Ca$_{3}$ZnCrO$_{6}$ (calcium zinc chromium oxide) (R$\bar{3}$c) / PBE+U / magnetic moment per atom 0.0 μ_B/atom
Hf$_{3}$ZrS$_{5}$Se$_{3}$ (Cm), -0.5% (100) biaxial strain / PET-OMat-S+D3(BJ) (machine-learned potential) / cell volume per atom 23 A^3/atom
SiSn (P$\bar{6}$m2) / DFT-LDA / calculated min. direct gap 0.327 eV
In$_{3}$P$_{2}$As (I$\bar{4}$m2), -1.6% (100) biaxial strain / r2SCAN meta-GGA / cell length c 17.61 Å / density 5.104 g/cc / average nearest-neighbour interatomic distance 2.555 Å / minimum first-shell distance around As 2.600 Å / d$_{max}$ from As to its first coordination shell 2.613 Å / strain perpendicular to the (100) plane 1.168 %
InScO$_{3}$ (indium scandium oxide) (R32) / DFT-LDA (remark: doubtful) / hole effective mass (harmonic mean over directions) 1.367 m_e
CaInGe (calcium indium germanide) (P$\bar{6}$2m) / DFT (PBEsol) (remark: doubtful) / density of states within about 0.2 eV of the Fermi energy 0.333 states/eV per atom
In$_{2}$Al$_{3}$As$_{5}$ (indium aluminum arsenide) (C2), +2% biaxial strain in (001), no Poisson relaxation / DFT (PBE) / calculated min. direct gap 0.498 eV
CdZn2O3 (Imm2), +1.5% biaxial strain in the (001) plane, other dimensions held / DFT (PBEsol) (remark: without LO-TO splitting) / highest-frequency Γ mode without LO–TO splitting 504 cm-1
Ge$_{4}$S$_{3}$Se (R$\bar{3}$m) / PET-MAD-S 1.6 (machine-learned potential) / bulk modulus B$_{0}$ 57 GPa
Mn3CoSi4 (R3), -3% uniaxial strain along [0001] / WC / density of states within about 0.2 eV of the Fermi energy 0.633 states/eV per atom / spin polarization near the Fermi level -13.27 % / largest local magnetic moment (spin contribution) 0.598 μB
Ga$_{4}$SeS$_{3}$ (P3m1), +1.2% (0001) biaxial strain / PBE+D3(BJ) / conduction-band effective mass 0.16 m_e
Ga3As2P (P3m1) / TPSS (remark: doubtful: it includes the strain energy of another functional's geometry) / formation energy per atom -0.4 eV per atom